DFT results

| Formula | Space group | Theory | Remark | Result |
|---|---|---|---|---|
| Ca$_2$O$_6$PtRh | P2$_1$/c, #14 | r²SCAN | the magnetic order is undecided | largest atomic moment 0.47 μB; magnetisation 0.00 T; lead of parallel spins over the best other order -1 meV per magnetic atom |
| CrO(PO4) | P4/n | r²SCAN+rVV10 | - | largest atomic moment 0.79 μB; magnetisation 0.15 T; lead of parallel spins over the best other order 1 meV per magnetic atom |
| Cr$_3$Rh$_7$ | C2/m, #12 | r²SCAN | - | largest atomic moment 2.77 μB; magnetisation 0.00 T; size of the spin polarisation at Fermi level 0.00 %; lead of parallel spins over the best other order -77 meV per magnetic atom |
| Ca$_7$FeO$_{48}$Pt$_{24}$ | Cmmm, #65 | r²SCAN | the magnetic order is undecided | largest atomic moment 3.48 μB; magnetisation 0.05 T; lead of parallel spins over the best other order 0.0 meV per magnetic atom |
| MnPd$_5$Si | P4/mmm, #123 | r²SCAN | the magnetic order is undecided | largest atomic moment 4.19 μB; magnetisation 0.00 T; size of the spin polarisation at Fermi level 0.00 %; lead of parallel spins over the best other order -2 meV per magnetic atom |
| Cu$_3$IO$_4$ | Fm$\bar{3}$m, #225 | r²SCAN | - | largest atomic moment 0.58 μB; magnetisation 0.00 T; lead of parallel spins over the best other order -57 meV per magnetic atom |
| N$_4$Ti$_6$Zn | P$\bar{3}$m1, #164 | r²SCAN | the magnetic order is undecided | largest atomic moment 0.15 μB; magnetisation 0.05 T; size of the spin polarisation at Fermi level 1 % |
| CdCo$_{16}$Ge$_7$O$_{32}$ | P$\bar{4}$3m, #215 | r²SCAN+U | the magnetic order is undecided | largest atomic moment 2.66 μB; magnetisation 0.55 T; size of the spin polarisation at Fermi level 100 %; lead of parallel spins over the best other order -11 meV per magnetic atom |
| Fe6Ge5 | C2/m | r²SCAN+rVV10 | - | largest atomic moment 2.48 μB; magnetisation 1.02 T; size of the spin polarisation at Fermi level 25 %; lead of parallel spins over the best other order 22 meV per magnetic atom |
| Ti3Cd3O | Fd-3m | r²SCAN | the magnetic order is undecided | largest atomic moment 0.28 μB; magnetisation 0.00 T; size of the spin polarisation at Fermi level 0.00 %; lead of parallel spins over the best other order -1 meV per magnetic atom |